DFT results

- adsorption layer of CHC on the (10-11) facet of hexagonal MoSi2 with silicon termination, 1.07 nm² surface supercell: optB88-vdW//rev-vdW-DF2 (remark: not checked against measurements) adlayer formation energy per adsorbate at 0.9/nm², with gaseous CH4 and H2 as reference states 2.29 eV, adlayer formation energy per adsorbate at 1.9/nm², with gaseous CH4 and H2 as reference states 2.41 eV, adlayer formation energy per adsorbate at 2.8/nm², with gaseous CH4 and H2 as reference states 2.59 eV, adlayer formation energy per adsorbate at 4.7/nm², with gaseous CH4 and H2 as reference states 2.76 eV, adlayer formation energy per adsorbate at 6.6/nm², with gaseous CH4 and H2 as reference states 2.95 eV
- adlayer of NH2 on Si-terminated IrSi(011) (axes b < a < c), 1.57 nm² surface supercell: r2SCAN+rVV10//rev-vdW-DF2 (remark: not checked against measurements; the surface itself rearranges) adlayer formation energy per adsorbate at 7.6/nm², with gaseous NH3 and H2 as reference states -0.74 eV, adlayer formation energy per adsorbate at 10.2/nm², with gaseous NH3 and H2 as reference states -0.56 eV, adlayer formation energy per adsorbate at 12.7/nm², with gaseous NH3 and H2 as reference states -0.38 eV, adlayer formation energy per adsorbate at 13.3/nm², with gaseous NH3 and H2 as reference states -0.32 eV
- an adlayer of acac on Ir(211), 1.09 nm² cell, acac: acetylacetonate: optB88-vdW//rev-vdW-DF2 (remark: not checked against measurements) average formation energy ΔE_form per adsorbed species at 0.9 adsorbates/nm², with gaseous CH4, H2O and H2 as references 3.10 eV, average formation energy ΔE_form per adsorbed species at 1.8 adsorbates/nm², with gaseous CH4, H2O and H2 as references 3.13 eV, average formation energy ΔE_form per adsorbed species at 2.7 adsorbates/nm², with gaseous CH4, H2O and H2 as references 3.44 eV, average formation energy ΔE_form per adsorbed species at 3.7 adsorbates/nm², with gaseous CH4, H2O and H2 as references 4.01 eV
- an adlayer of acac on Mo(110), 1.75 nm² cell, acac: acetylacetonate: optB88-vdW//rev-vdW-DF2 (remark: not checked against measurements; a forced packing, past saturation) average formation energy ΔE_form per adsorbed species at 3.4 adsorbates/nm², with gaseous CH4, H2O and H2 as references 2.78 eV, average formation energy ΔE_form per adsorbed species at 4.0 adsorbates/nm², with gaseous CH4, H2O and H2 as references 3.25 eV, average formation energy ΔE_form per adsorbed species at 4.6 adsorbates/nm², with gaseous CH4, H2O and H2 as references 3.77 eV
- adlayer of RhCp on Rh(211), 1.78 nm² surface supercell: RPBE//rev-vdW-DF2 (remark: not checked against measurements; lies above a mixture of thinner and denser layers in rev-vdW-DF2) average formation energy per adsorbate at a coverage of 3.9 nm⁻², relative to bulk Rh and gas-phase CH4 and H2 6.57 eV
- atomic F adsorbed on Ru/Si-terminated RuSi(110) (CsCl structure), 0.97 nm² surface supercell: optB88-vdW//rev-vdW-DF2 (remark: not checked against measurements; the surface itself rearranges) average formation energy per adsorbate with respect to F2 gas, 12.3 adsorbates/nm² -3.41 eV
- N adlayer on the mixed Co/Si-terminated CoSi(100) surface, 1.17 nm² surface supercell: r2SCAN+rVV10//rev-vdW-DF2 (remark: not checked against measurements; the surface itself rearranges; lies above a mixture of thinner and denser layers in rev-vdW-DF2; the energy of spin polarization is rev-vdW-DF2's; the slab's lower magnetic state isn't used) average formation energy per adsorbate with respect to N2 gas, 6.8 adsorbates/nm² 0.07 eV, average formation energy per adsorbate with respect to N2 gas, 8.5 adsorbates/nm² 0.03 eV
- OH-covered Si-terminated tetragonal WSi2(112), 1.24 nm² surface supercell: rev-vdW-DF2 (remark: not checked against measurements; the surface itself rearranges; at best metastable in rev-vdW-DF2; lies above a mixture of thinner and denser layers in rev-vdW-DF2) adlayer formation energy per adsorbate at 12.9/nm², with gaseous H2O and H2 as reference states -0.99 eV
- an adlayer of SiF on Ni/Si-terminated NiSi(111), 1.16 nm² cell: r2SCAN+rVV10//rev-vdW-DF2 (remark: not checked against measurements) average formation energy ΔE_form per adsorbed species at 0.9 adsorbates/nm², with gaseous HF, SiH4 and H2 as references -2.28 eV, average formation energy ΔE_form per adsorbed species at 3.5 adsorbates/nm², with gaseous HF, SiH4 and H2 as references -1.94 eV, average formation energy ΔE_form per adsorbed species at 6.9 adsorbates/nm², with gaseous HF, SiH4 and H2 as references -1.60 eV, average formation energy ΔE_form per adsorbed species at 8.6 adsorbates/nm², with gaseous HF, SiH4 and H2 as references -1.56 eV, average formation energy ΔE_form per adsorbed species at 10.4 adsorbates/nm², with gaseous HF, SiH4 and H2 as references -1.52 eV, average formation energy ΔE_form per adsorbed species at 13.0 adsorbates/nm², with gaseous HF, SiH4 and H2 as references -1.24 eV
- adsorbed layer of N(CH3)2 on Si-terminated CoSi2(111), 1.12 nm² surface supercell: optB88-vdW//rev-vdW-DF2 (remark: not checked against measurements) average formation energy ΔE_form per adsorbed species at 0.9 adsorbates/nm², with gaseous CH4, NH3 and H2 as references 0.93 eV, average formation energy ΔE_form per adsorbed species at 1.8 adsorbates/nm², with gaseous CH4, NH3 and H2 as references 0.97 eV, average formation energy ΔE_form per adsorbed species at 2.7 adsorbates/nm², with gaseous CH4, NH3 and H2 as references 1.01 eV, average formation energy ΔE_form per adsorbed species at 3.6 adsorbates/nm², with gaseous CH4, NH3 and H2 as references 1.04 eV, average formation energy ΔE_form per adsorbed species at 4.5 adsorbates/nm², with gaseous CH4, NH3 and H2 as references 1.16 eV, average formation energy ΔE_form per adsorbed species at 5.4 adsorbates/nm², with gaseous CH4, NH3 and H2 as references 1.36 eV
- an adlayer of N(CH3)2 on Al/Rh-terminated RhAl(110), 1.01 nm² cell: rev-vdW-DF2 (remark: not checked against measurements; the surface itself rearranges; a forced packing, past saturation) average formation energy ΔE_form per adsorbed species at 6.9 adsorbates/nm², with gaseous CH4, NH3 and H2 as references 2.59 eV
- an adlayer of MoCp on Mo/N-terminated β-Mo2N(001), 1.08 nm² cell: optB88-vdW//rev-vdW-DF2 (remark: not checked against measurements; a forced packing, past saturation) average formation energy per adsorbate at a coverage of 5.6 nm⁻², relative to bulk Mo and gas-phase CH4 and H2 5.83 eV
- atomic oxygen overlayer on the ruthenium (10-11) surface, 0.93 nm² surface supercell: RPBE//rev-vdW-DF2 average formation energy per adsorbate with respect to O2 gas, 1.1 adsorbates/nm² -2.69 eV, average formation energy per adsorbate with respect to O2 gas, 4.3 adsorbates/nm² -2.60 eV, average formation energy per adsorbate with respect to O2 gas, 7.6 adsorbates/nm² -2.41 eV, average formation energy per adsorbate with respect to O2 gas, 9.7 adsorbates/nm² -2.19 eV, average formation energy per adsorbate with respect to O2 gas, 11.9 adsorbates/nm² -1.96 eV, average formation energy per adsorbate with respect to O2 gas, 15.1 adsorbates/nm² -1.67 eV
- an adlayer of atomic Cl on N/Ti-terminated TiN(100), 1.07 nm² cell: RPBE//rev-vdW-DF2 (remark: not checked against measurements; a forced packing, past saturation) average formation energy per adsorbate with respect to Cl2 gas, 13.0 adsorbates/nm² -0.68 eV, average formation energy per adsorbate with respect to Cl2 gas, 14.9 adsorbates/nm² -0.10 eV
- adsorbed layer of NH2 on Si-terminated NbSi2(10-12), 1.53 nm² surface supercell: RPBE//rev-vdW-DF2 (remark: not checked against measurements; the surface itself rearranges; may be far too high, as forms that rebuild the surface were set aside) adlayer formation energy per adsorbate at 15.6/nm², with gaseous NH3 and H2 as reference states 0.41 eV
- an adlayer of SiH3 on Si-terminated ZrSi2(021) (axes c < a < b), 0.92 nm² cell: r2SCAN+rVV10//rev-vdW-DF2 (remark: not checked against measurements; at best metastable in rev-vdW-DF2) adlayer formation energy per adsorbate at 8.7/nm², with gaseous SiH4 and H2 as reference states -0.31 eV, adlayer formation energy per adsorbate at 9.8/nm², with gaseous SiH4 and H2 as reference states -0.10 eV
- Cl adlayer on the mixed Al/Ni-terminated NiAl(110) surface, 0.94 nm² surface supercell: RPBE//rev-vdW-DF2 (remark: not checked against measurements; lies above a mixture of thinner and denser layers in rev-vdW-DF2) average formation energy per adsorbate with respect to Cl2 gas, 3.2 adsorbates/nm² -1.51 eV, average formation energy per adsorbate with respect to Cl2 gas, 4.3 adsorbates/nm² -1.52 eV, average formation energy per adsorbate with respect to Cl2 gas, 5.3 adsorbates/nm² -1.56 eV, average formation energy per adsorbate with respect to Cl2 gas, 7.5 adsorbates/nm² -1.55 eV
- atomic C adlayer on the Si/Ti-terminated C54-TiSi2(131) surface (a < b < c), 1.11 nm² surface supercell: r2SCAN+rVV10//rev-vdW-DF2 (remark: not checked against measurements; the surface itself rearranges) adlayer formation energy per adsorbate at 0.9/nm², with gaseous CH4 and H2 as reference states 1.87 eV, adlayer formation energy per adsorbate at 5.4/nm², with gaseous CH4 and H2 as reference states 1.97 eV, adlayer formation energy per adsorbate at 7.2/nm², with gaseous CH4 and H2 as reference states 2.06 eV, adlayer formation energy per adsorbate at 12.7/nm², with gaseous CH4 and H2 as reference states 2.21 eV
- adsorbed layer of (CH3)3CN on Al-terminated Al3Ta(110), 1.86 nm² surface supercell: RPBE//rev-vdW-DF2 (remark: not checked against measurements) average formation energy ΔE_form per adsorbed species at 0.5 adsorbates/nm², with gaseous CH4, NH3 and H2 as references 3.33 eV, average formation energy ΔE_form per adsorbed species at 1.1 adsorbates/nm², with gaseous CH4, NH3 and H2 as references 3.34 eV, average formation energy ΔE_form per adsorbed species at 1.6 adsorbates/nm², with gaseous CH4, NH3 and H2 as references 3.44 eV, average formation energy ΔE_form per adsorbed species at 2.2 adsorbates/nm², with gaseous CH4, NH3 and H2 as references 3.52 eV, average formation energy ΔE_form per adsorbed species at 2.7 adsorbates/nm², with gaseous CH4, NH3 and H2 as references 3.64 eV, average formation energy ΔE_form per adsorbed species at 3.2 adsorbates/nm², with gaseous CH4, NH3 and H2 as references 3.85 eV
- N/γ-TiAl(110) (Al-terminated), 1.37 nm² surface supercell: rev-vdW-DF2 (remark: not checked against measurements; the surface itself rearranges; lies above a mixture of thinner and denser layers in rev-vdW-DF2; may be far too high, as forms that rebuild the surface were set aside) average formation energy per adsorbate with respect to N2 gas, 11.0 adsorbates/nm² -1.71 eV, average formation energy per adsorbate with respect to N2 gas, 11.7 adsorbates/nm² -1.73 eV, average formation energy per adsorbate with respect to N2 gas, 13.9 adsorbates/nm² -1.76 eV
- (100) facet of HfN, Hf/N-terminated, with adsorbed OH, 1.03 nm² surface supercell: r2SCAN+rVV10//rev-vdW-DF2 (remark: not checked against measurements; the surface itself rearranges; lies above a mixture of thinner and denser layers in rev-vdW-DF2; the program warned about an electronic state) adlayer formation energy per adsorbate at 10.7/nm², with gaseous H2O and H2 as reference states -2.00 eV
- an adlayer of CN on Si-terminated Mo3Si(110), 1.35 nm² cell: r2SCAN+rVV10//rev-vdW-DF2 (remark: not checked against measurements; the surface itself rearranges) average formation energy ΔE_form per adsorbed species at 8.9 adsorbates/nm², with gaseous CH4, NH3 and H2 as references 2.99 eV
- Al(CH3)(ads) on Cu(111), 0.9 nm² surface supercell: RPBE//rev-vdW-DF2 (remark: not checked against measurements; the surface itself rearranges; at best metastable in rev-vdW-DF2) average formation energy per adsorbate at a coverage of 12.2 nm⁻², relative to bulk Al and gas-phase CH4 and H2 1.18 eV
- atomic Si adsorbed on Si-terminated Mo5Si3(110), 1.01 nm² surface supercell: rev-vdW-DF2 (remark: not checked against measurements; at best metastable in rev-vdW-DF2; lies above a mixture of thinner and denser layers in rev-vdW-DF2) adlayer formation energy per adsorbate at 15.9/nm², with gaseous SiH4 and H2 as reference states -0.11 eV
- C2H5(ads) on Ni(111), 0.85 nm² surface supercell: r2SCAN+rVV10//rev-vdW-DF2 (remark: not checked against measurements; a forced packing, past saturation) adlayer formation energy per adsorbate at 9.4/nm², with gaseous CH4 and H2 as reference states 1.93 eV, adlayer formation energy per adsorbate at 10.6/nm², with gaseous CH4 and H2 as reference states 2.25 eV
- an adlayer of atomic H on Ni-terminated δ-Ni2Si(100) (axes b < a < c), 1.05 nm² cell: optB88-vdW//rev-vdW-DF2 (remark: not checked against measurements; the surface itself rearranges; at best metastable in rev-vdW-DF2) average formation energy per adsorbate with respect to H2 gas, 23.9 adsorbates/nm² 0.16 eV
- Cp-covered Co(0001), 1.33 nm² surface supercell: RPBE//rev-vdW-DF2 (remark: not checked against measurements; at best metastable in rev-vdW-DF2) adlayer formation energy per adsorbate at 3.8/nm², with gaseous CH4 and H2 as reference states 7.18 eV
- adlayer of acac on Sc/Si-terminated ScSi(010) (axes c < a < b), 1.16 nm² cell, acac: acetylacetonate: r2SCAN+rVV10//rev-vdW-DF2 (remark: not checked against measurements; the program warned about an electronic state; may be far too high, as forms that rebuild the surface were set aside) average formation energy ΔE_form per adsorbed species at 4.3 adsorbates/nm², with gaseous CH4, H2O and H2 as references 3.49 eV
- CN(ads) on W(110), 1.14 nm² surface supercell: optB88-vdW//rev-vdW-DF2 average formation energy ΔE_form per adsorbed species at 6.1 adsorbates/nm², with gaseous CH4, NH3 and H2 as references 0.63 eV, average formation energy ΔE_form per adsorbed species at 7.0 adsorbates/nm², with gaseous CH4, NH3 and H2 as references 0.69 eV
- C adlayer on the mixed Al/Ru-terminated RuAl(110) surface, 1.01 nm² surface supercell: rev-vdW-DF2 (remark: not checked against measurements; lies above a mixture of thinner and denser layers in rev-vdW-DF2) adlayer formation energy per adsorbate at 9.9/nm², with gaseous CH4 and H2 as reference states 2.28 eV
- atomic C adlayer on Al-terminated Al3Ti(110), 1.4 nm² surface supercell: RPBE//rev-vdW-DF2 (remark: not checked against measurements; the surface itself rearranges) adlayer formation energy per adsorbate at 10.7/nm², with gaseous CH4 and H2 as reference states 2.18 eV, adlayer formation energy per adsorbate at 12.1/nm², with gaseous CH4 and H2 as reference states 2.18 eV, adlayer formation energy per adsorbate at 12.9/nm², with gaseous CH4 and H2 as reference states 2.21 eV
- adlayer of CoCp on Al/Co-terminated CoAl(110), 1.6 nm² surface supercell: optB88-vdW//rev-vdW-DF2 (remark: not checked against measurements; the program warned about an electronic state) average formation energy per adsorbate at a coverage of 1.3 nm⁻², relative to bulk Co and gas-phase CH4 and H2 4.87 eV, average formation energy per adsorbate at a coverage of 1.9 nm⁻², relative to bulk Co and gas-phase CH4 and H2 4.87 eV, average formation energy per adsorbate at a coverage of 3.8 nm⁻², relative to bulk Co and gas-phase CH4 and H2 5.28 eV, average formation energy per adsorbate at a coverage of 4.4 nm⁻², relative to bulk Co and gas-phase CH4 and H2 5.55 eV